Within r²SCAN+rVV10, a W atom (in C5O5W; bonded to 5 C, and to O of the surface) of the adsorbed product of the step W(CO)6 → W(CO)5* + CO on hydroxylated (-111) surface of monoclinic HfO2 with 2.3 terminal and 2.3 bridging OH groups per nm² (surface coverage 0.76 nm⁻²) (remark: the product may have lower forms) is found to have a shortest W-C bond distance of 1.97 angstrom, a length of the longest tungsten–carbon bond of 2.07 angstrom, a W–O bond length to the surface of 2.32 angstrom and a height above the topmost non-hydrogen atom of the adsorbate-free surface of 1.5 angstrom. Within r²SCAN+rVV10, a W atom (bonded to 6 C, and to 2 Co of the surface) of intact adsorbed W(CO)6 on pristine Co(0001) (surface coverage 1.19 nm⁻²) (remark: at best metastable, as a reacted form is lower) is found to have a shortest W-C bond distance of 2.01 angstrom, a length of the longest tungsten–carbon bond of 2.28 angstrom, a W–Co bond length to the surface of 2.72 angstrom and a height above the topmost non-hydrogen atom of the adsorbate-free surface of 2.4 angstrom.